Simulation summary

Formula; Symmetry; Theory; Result
Rb3Sm(BO3)2; P-3m1; DFT (r2SCAN); "electron mass (in the ab plane) 0.66 m_e; electron mass (along c) 0.41 m_e"
GeVMoO6; Pc; r2SCAN+U; "electrons per atom (filled shells, Ge 4s) 0.6; band centre from the valence band top (filled shells, Ge 4s) -8.83 eV; electrons per atom (filled shells, Ge 4p) 0.9; band centre from the valence band top (filled shells, Ge 4p) -6.17 eV; electrons per atom (filled shells, V 3d) 2.9; band centre from the valence band top (filled shells, V 3d) -3.44 eV"